Relaxed structures from a DFT study of interstitial Cu at the B core of the 30° Shockley partial in BP (F-43m)

They can include metastable forms and reference structures, such as a clean host or a free molecule. Learned potentials proposed many of the starting structures, and made any amorphous part.

The defect in the perfect supercell (B288CuP288, charge +1), relaxed in r2SCAN:
577
Lattice="16.6672 -15.714 0 16.6672 15.714 0 0 0 12.8304" pbc="T T T"
P 16.677 -13.745 0.003
B 18.526 -13.093 0.001
P 12.967 -11.123 0
P 18.523 -11.129 0
B 14.82 -10.472 0
B 20.373 -10.477 0
P 9.259 -8.508 0
P 14.817 -8.509 0
P 20.37 -8.514 0
B 11.111 -7.856 0
B 16.669 -7.856 0
B 22.222 -7.862 0
P 11.111 -5.892 0
P 16.667 -5.892 0
P 22.218 -5.899 0.001
B 7.408 -5.237 0
B 12.963 -5.238 0
B 18.518 -5.238 0
B 24.071 -5.248 0.002
P 7.409 -3.274 0
P 12.963 -3.275 0
P 18.516 -3.274 0
P 24.058 -3.283 0.004
P 29.644 -3.283 0.01
B 3.707 -2.619 0
B 9.26 -2.62 0
B 14.814 -2.62 0
B 20.367 -2.619 0.001
B 25.905 -2.649 0.034
P 3.709 -0.655 0.001
P 9.261 -0.656 0
P 14.813 -0.656 0
P 20.362 -0.654 0.001
P 31.516 -0.654 0.016
B 0.023 0.004 0.006
B 5.559 -0.001 0
B 11.112 -0.003 0
B 16.664 -0.001 0
B 22.212 0.005 0.004
B 27.8 0.031 0.034
P 5.558 1.962 0
P 11.112 1.961 0
P 16.665 1.963 0
P 22.215 1.969 0.001
P 27.782 1.984 0.004
B 7.409 2.615 0
B 12.963 2.615 0
B 18.516 2.62 0
B 24.066 2.628 0.004
B 29.639 2.627 0.002
P 7.408 4.578 0
P 12.964 4.578 0.001
P 18.517 4.584 0
P 24.071 4.592 0.001
B 9.26 5.23 0.001
B 14.815 5.235 0
B 20.368 5.24 0
B 25.925 5.241 0.001
P 9.258 7.191 0.002
P 14.817 7.198 0
P 20.37 7.204 0
B 11.116 7.834 0.006
B 16.668 7.856 0
B 22.221 7.86 0
P 11.121 9.789 0.016
P 16.67 9.82 0
P 22.223 9.823 0
B 12.968 10.466 0.002
B 18.521 10.476 0
P 18.523 12.44 0
B 14.827 13.094 0.002
P 25.85 -0.601 0.126
B 15.747 -13.092 1.605
P 15.744 -11.128 1.605
P 21.299 -11.132 1.604
B 12.038 -10.473 1.605
B 17.596 -10.475 1.604
P 12.038 -8.509 1.604
P 17.594 -8.511 1.604
P 23.148 -8.516 1.605
B 8.332 -7.855 1.604
B 13.89 -7.856 1.604
B 19.445 -7.858 1.604
P 8.334 -5.891 1.603
P 13.889 -5.892 1.604
P 19.443 -5.894 1.604
P 24.999 -5.9 1.606
B 10.186 -5.238 1.604
B 15.741 -5.238 1.604
B 21.295 -5.24 1.605
B 26.852 -5.249 1.607
P 4.632 -3.273 1.604
P 10.186 -3.274 1.604
P 15.739 -3.275 1.604
P 21.289 -3.275 1.606
P 26.856 -3.284 1.617
B 6.483 -2.619 1.604
B 12.037 -2.62 1.603
B 17.591 -2.619 1.604
B 23.14 -2.619 1.61
B 28.706 -2.62 1.604
P 0.939 -0.654 1.609
P 6.484 -0.656 1.604
P 12.037 -0.657 1.603
P 17.588 -0.655 1.604
P 23.117 -0.653 1.619
P 28.715 -0.654 1.617
B 2.787 0.001 1.606
B 8.335 -0.002 1.604
B 13.888 -0.002 1.603
B 19.438 0.002 1.605
B 30.567 0.005 1.607
P 2.783 1.965 1.605
P 8.335 1.961 1.604
P 13.889 1.961 1.604
P 19.44 1.966 1.604
P 24.988 1.994 1.619
P 30.562 1.969 1.606
B 4.634 2.618 1.604
B 10.186 2.615 1.604
B 15.739 2.618 1.603
B 21.29 2.623 1.605
B 26.85 2.628 1.61
P 10.186 4.577 1.605
P 15.741 4.581 1.604
P 21.293 4.587 1.604
P 26.851 4.592 1.606
B 6.483 5.235 1.604
B 12.039 5.229 1.606
B 17.591 5.238 1.603
B 23.144 5.244 1.605
P 12.041 7.189 1.609
P 17.593 7.202 1.604
P 23.147 7.207 1.604
B 8.333 7.851 1.605
B 13.891 7.851 1.605
B 19.444 7.858 1.603
P 13.893 9.815 1.607
P 19.446 9.822 1.604
B 15.744 10.474 1.604
B 21.297 10.477 1.603
P 15.749 12.439 1.607
B 17.599 13.095 1.605
B 24.945 0.039 1.688
P 16.672 -13.748 3.209
B 18.523 -13.094 3.208
P 12.965 -11.127 3.208
P 18.521 -11.13 3.208
B 14.817 -10.474 3.208
B 20.373 -10.477 3.208
P 9.259 -8.507 3.208
P 14.816 -8.51 3.208
P 20.371 -8.513 3.208
B 11.111 -7.855 3.208
B 16.668 -7.857 3.208
B 22.223 -7.859 3.208
P 11.111 -5.891 3.208
P 16.666 -5.893 3.208
P 22.221 -5.895 3.208
B 7.408 -5.237 3.207
B 12.963 -5.238 3.208
B 18.517 -5.239 3.208
B 24.073 -5.241 3.209
P 7.409 -3.274 3.207
P 12.963 -3.275 3.207
P 18.514 -3.275 3.208
P 24.07 -3.277 3.21
P 29.634 -3.276 3.209
B 3.707 -2.619 3.208
B 9.261 -2.62 3.207
B 14.814 -2.62 3.207
B 20.364 -2.619 3.209
B 25.921 -2.62 3.212
P 3.71 -0.655 3.209
P 9.261 -0.656 3.208
P 14.812 -0.657 3.207
P 20.356 -0.654 3.212
P 25.924 -0.653 3.23
P 31.49 -0.654 3.21
B 0.007 0.002 3.209
B 5.56 -0.001 3.208
B 11.112 -0.003 3.208
B 16.662 0 3.207
B 22.202 0.005 3.217
B 27.777 0.005 3.212
P 5.559 1.963 3.208
P 11.112 1.961 3.208
P 16.664 1.963 3.207
P 22.213 1.971 3.21
P 27.78 1.97 3.21
B 7.41 2.617 3.208
B 12.964 2.614 3.208
B 18.514 2.621 3.207
B 24.063 2.637 3.217
B 29.632 2.622 3.209
P 7.409 4.58 3.208
P 12.965 4.577 3.209
P 18.516 4.584 3.207
P 24.069 4.597 3.212
B 9.261 5.234 3.208
B 14.815 5.235 3.208
B 20.367 5.241 3.207
B 25.924 5.244 3.209
P 9.26 7.197 3.209
P 14.817 7.199 3.209
P 20.369 7.205 3.207
B 11.112 7.85 3.209
B 16.668 7.856 3.208
B 22.221 7.861 3.207
P 11.114 9.814 3.21
P 16.669 9.82 3.208
P 22.223 9.824 3.207
B 12.964 10.473 3.208
B 18.521 10.476 3.208
P 18.523 12.44 3.209
B 14.819 13.095 3.208
B 15.745 -13.093 4.811
P 15.743 -11.129 4.811
P 21.299 -11.132 4.811
B 12.037 -10.473 4.811
B 17.595 -10.475 4.811
P 12.037 -8.509 4.811
P 17.593 -8.512 4.811
P 23.149 -8.514 4.811
B 8.332 -7.853 4.811
B 13.89 -7.856 4.811
B 19.445 -7.858 4.811
P 8.334 -5.89 4.811
P 13.889 -5.893 4.811
P 19.443 -5.894 4.811
P 25 -5.897 4.811
B 10.186 -5.237 4.811
B 15.74 -5.239 4.811
B 21.295 -5.239 4.811
B 26.851 -5.242 4.811
P 4.633 -3.273 4.811
P 10.186 -3.274 4.811
P 15.738 -3.275 4.811
P 21.291 -3.275 4.811
P 26.853 -3.277 4.811
B 6.484 -2.619 4.811
B 12.037 -2.62 4.811
B 17.589 -2.619 4.811
B 23.143 -2.619 4.811
B 28.704 -2.619 4.811
P 0.932 -0.654 4.811
P 6.486 -0.656 4.811
P 12.037 -0.657 4.811
P 17.584 -0.655 4.811
P 23.138 -0.654 4.811
P 28.707 -0.654 4.811
B 2.783 0.001 4.811
B 8.336 -0.002 4.811
B 13.888 -0.003 4.811
B 19.431 0.002 4.811
B 24.99 0.008 4.811
B 30.56 0.003 4.811
P 2.782 1.964 4.811
P 8.335 1.962 4.811
P 13.889 1.96 4.811
P 19.437 1.967 4.811
P 24.996 1.974 4.811
P 30.56 1.967 4.811
B 4.633 2.618 4.811
B 10.187 2.616 4.811
B 15.739 2.617 4.811
B 21.288 2.625 4.811
B 26.85 2.625 4.811
P 10.187 4.579 4.811
P 15.741 4.581 4.811
P 21.292 4.589 4.811
P 26.852 4.589 4.811
B 6.483 5.236 4.811
B 12.038 5.233 4.811
B 17.591 5.238 4.811
B 23.142 5.25 4.811
P 12.039 7.196 4.811
P 17.593 7.202 4.811
P 23.146 7.211 4.811
B 8.334 7.853 4.811
B 13.89 7.854 4.811
B 19.444 7.858 4.811
P 13.892 9.818 4.811
P 19.446 9.822 4.811
B 15.743 10.475 4.811
B 21.297 10.477 4.811
P 15.745 12.439 4.811
B 17.596 13.095 4.811
P 16.672 -13.748 6.414
B 18.523 -13.094 6.415
P 12.965 -11.127 6.414
P 18.521 -11.13 6.415
B 14.817 -10.474 6.415
B 20.373 -10.477 6.415
P 9.259 -8.507 6.415
P 14.816 -8.51 6.415
P 20.371 -8.513 6.415
B 11.111 -7.855 6.415
B 16.668 -7.857 6.415
B 22.223 -7.859 6.415
P 11.111 -5.891 6.415
P 16.666 -5.893 6.415
P 22.221 -5.895 6.414
B 7.408 -5.237 6.415
B 12.963 -5.238 6.415
B 18.517 -5.239 6.415
B 24.073 -5.241 6.414
P 7.409 -3.274 6.415
P 12.963 -3.275 6.415
P 18.514 -3.275 6.415
P 24.07 -3.277 6.413
P 29.634 -3.276 6.413
B 3.707 -2.619 6.415
B 9.261 -2.62 6.415
B 14.814 -2.62 6.415
B 20.364 -2.619 6.413
B 25.921 -2.62 6.41
P 3.71 -0.655 6.414
P 9.261 -0.656 6.415
P 14.812 -0.657 6.415
P 20.356 -0.654 6.411
P 25.924 -0.653 6.393
P 31.49 -0.654 6.412
B 0.007 0.002 6.414
B 5.56 -0.001 6.414
B 11.112 -0.003 6.415
B 16.662 0 6.416
B 22.202 0.005 6.405
B 27.777 0.005 6.41
P 5.559 1.963 6.415
P 11.112 1.961 6.415
P 16.664 1.963 6.415
P 22.213 1.971 6.412
P 27.78 1.97 6.413
B 7.41 2.617 6.415
B 12.964 2.614 6.414
B 18.514 2.621 6.415
B 24.063 2.637 6.405
B 29.632 2.622 6.414
P 7.409 4.58 6.415
P 12.965 4.577 6.414
P 18.516 4.584 6.415
P 24.069 4.597 6.411
B 9.261 5.234 6.415
B 14.815 5.235 6.415
B 20.367 5.241 6.415
B 25.924 5.244 6.413
P 9.26 7.197 6.414
P 14.817 7.199 6.414
P 20.369 7.205 6.415
B 11.112 7.85 6.414
B 16.668 7.856 6.415
B 22.221 7.861 6.416
P 11.114 9.814 6.412
P 16.669 9.82 6.414
P 22.223 9.824 6.415
B 12.964 10.473 6.415
B 18.521 10.476 6.415
P 18.523 12.44 6.414
B 14.818 13.095 6.415
B 24.945 0.039 7.935
B 15.747 -13.092 8.018
P 15.744 -11.128 8.018
P 21.299 -11.132 8.018
B 12.038 -10.473 8.018
B 17.596 -10.475 8.018
P 12.038 -8.509 8.018
P 17.594 -8.511 8.018
P 23.148 -8.516 8.018
B 8.332 -7.855 8.019
B 13.89 -7.856 8.019
B 19.445 -7.858 8.018
P 8.334 -5.891 8.019
P 13.889 -5.892 8.019
P 19.443 -5.894 8.018
P 24.999 -5.9 8.016
B 10.186 -5.238 8.019
B 15.741 -5.238 8.019
B 21.295 -5.24 8.018
B 26.852 -5.249 8.015
P 4.632 -3.273 8.019
P 10.186 -3.274 8.019
P 15.739 -3.275 8.019
P 21.289 -3.275 8.017
P 26.856 -3.284 8.006
B 6.483 -2.619 8.019
B 12.037 -2.62 8.019
B 17.591 -2.619 8.019
B 23.14 -2.619 8.013
B 28.706 -2.62 8.018
P 0.939 -0.654 8.014
P 6.484 -0.656 8.018
P 12.037 -0.657 8.019
P 17.588 -0.655 8.019
P 23.117 -0.653 8.004
P 28.715 -0.654 8.006
B 2.787 0.001 8.016
B 8.335 -0.002 8.019
B 13.888 -0.002 8.019
B 19.438 0.002 8.018
B 30.567 0.005 8.015
P 2.783 1.965 8.018
P 8.335 1.961 8.018
P 13.889 1.961 8.019
P 19.44 1.966 8.018
P 24.988 1.994 8.004
P 30.562 1.969 8.016
B 4.634 2.618 8.018
B 10.186 2.615 8.018
B 15.739 2.618 8.019
B 21.29 2.623 8.018
B 26.85 2.628 8.013
P 10.186 4.577 8.018
P 15.741 4.581 8.019
P 21.293 4.587 8.018
P 26.851 4.592 8.017
B 6.483 5.235 8.018
B 12.039 5.229 8.017
B 17.591 5.238 8.019
B 23.144 5.244 8.018
P 12.041 7.189 8.014
P 17.593 7.202 8.019
P 23.147 7.207 8.019
B 8.333 7.851 8.018
B 13.891 7.851 8.018
B 19.444 7.858 8.019
P 13.893 9.815 8.016
P 19.446 9.822 8.019
B 15.744 10.474 8.018
B 21.297 10.477 8.019
P 15.749 12.439 8.016
B 17.599 13.095 8.018
P 25.85 -0.601 9.497
P 16.677 -13.745 9.62
B 18.526 -13.093 9.622
P 12.967 -11.123 9.622
P 18.523 -11.129 9.622
B 14.82 -10.472 9.622
B 20.373 -10.477 9.622
P 9.259 -8.508 9.623
P 14.817 -8.509 9.622
P 20.37 -8.514 9.622
B 11.111 -7.856 9.623
B 16.669 -7.856 9.623
B 22.222 -7.862 9.622
P 11.111 -5.892 9.623
P 16.667 -5.892 9.623
P 22.218 -5.899 9.622
B 7.408 -5.237 9.623
B 12.963 -5.238 9.623
B 18.518 -5.238 9.623
B 24.071 -5.248 9.62
P 7.409 -3.274 9.623
P 12.963 -3.275 9.623
P 18.516 -3.274 9.623
P 24.058 -3.283 9.618
P 29.644 -3.283 9.612
B 3.707 -2.619 9.623
B 9.26 -2.62 9.623
B 14.814 -2.62 9.623
B 20.367 -2.619 9.622
B 25.905 -2.649 9.588
P 3.709 -0.655 9.622
P 9.261 -0.656 9.623
P 14.813 -0.656 9.623
P 20.362 -0.654 9.621
P 31.516 -0.653 9.607
B 0.023 0.004 9.616
B 5.559 -0.001 9.622
B 11.112 -0.003 9.623
B 16.664 -0.001 9.623
B 22.212 0.005 9.619
B 27.8 0.031 9.588
P 5.558 1.962 9.622
P 11.112 1.961 9.623
P 16.665 1.963 9.623
P 22.215 1.969 9.621
P 27.782 1.984 9.618
B 7.409 2.615 9.622
B 12.963 2.615 9.623
B 18.516 2.62 9.623
B 24.066 2.628 9.619
B 29.639 2.627 9.62
P 7.408 4.578 9.622
P 12.964 4.578 9.622
P 18.517 4.584 9.623
P 24.071 4.592 9.621
B 9.26 5.23 9.622
B 14.815 5.235 9.623
B 20.368 5.24 9.623
B 25.925 5.242 9.622
P 9.259 7.191 9.62
P 14.817 7.198 9.622
P 20.37 7.204 9.623
B 11.116 7.834 9.616
B 16.668 7.856 9.623
B 22.221 7.86 9.623
P 11.121 9.789 9.607
P 16.67 9.82 9.622
P 22.223 9.823 9.623
B 12.968 10.466 9.621
B 18.521 10.476 9.623
P 18.523 12.44 9.622
B 14.827 13.094 9.621
B 15.76 -13.08 11.226
P 15.75 -11.12 11.226
P 21.297 -11.135 11.226
B 12.039 -10.473 11.226
B 17.6 -10.471 11.226
P 12.038 -8.509 11.226
P 17.596 -8.509 11.226
P 23.143 -8.524 11.226
B 8.333 -7.855 11.226
B 13.89 -7.856 11.226
B 19.447 -7.856 11.226
P 8.334 -5.891 11.226
P 13.889 -5.892 11.226
P 19.444 -5.893 11.226
P 24.982 -5.924 11.226
B 26.853 -5.353 11.226
B 10.186 -5.238 11.226
B 15.741 -5.238 11.226
B 21.296 -5.24 11.226
P 26.852 -3.436 11.226
P 4.632 -3.273 11.226
P 10.186 -3.274 11.226
P 15.74 -3.275 11.226
P 21.292 -3.275 11.226
B 6.483 -2.619 11.226
B 12.037 -2.62 11.226
B 17.591 -2.619 11.226
B 23.145 -2.619 11.226
B 28.747 -2.649 11.226
Cu 26.859 -1.314 11.226
P 0.937 -0.655 11.226
P 6.484 -0.656 11.226
P 12.037 -0.657 11.226
P 17.589 -0.655 11.226
P 23.128 -0.654 11.226
P 28.858 -0.6 11.226
B 2.786 0 11.226
B 8.335 -0.002 11.226
B 13.888 -0.002 11.226
B 19.44 0.001 11.226
B 24.958 0.031 11.226
B 30.665 0.039 11.226
P 2.782 1.964 11.226
P 8.335 1.961 11.226
P 13.889 1.961 11.226
P 19.441 1.966 11.226
P 24.994 1.984 11.226
P 30.58 1.993 11.226
B 4.633 2.617 11.226
B 10.186 2.615 11.226
B 15.74 2.617 11.226
B 21.292 2.622 11.226
B 26.852 2.623 11.226
P 10.186 4.577 11.226
P 15.741 4.581 11.226
P 21.294 4.587 11.226
P 26.852 4.589 11.226
B 6.48 5.23 11.226
B 12.039 5.23 11.226
B 17.592 5.238 11.226
B 23.145 5.242 11.226
P 12.041 7.191 11.226
P 17.593 7.202 11.226
P 23.147 7.206 11.226
B 8.327 7.834 11.226
B 13.891 7.851 11.226
B 19.444 7.858 11.226
P 13.894 9.815 11.226
P 19.446 9.822 11.226
B 15.744 10.474 11.226
B 21.297 10.477 11.226
P 15.749 12.438 11.226
B 17.599 13.095 11.226
